Calculated properties

compound	symmetry	functional	remark	ΔEf [eV atom⁻¹]
Li₂Hf₃ZrN₆	Cm	SCAN	doubtful: it includes the strain energy of another functional's geometry	-1.79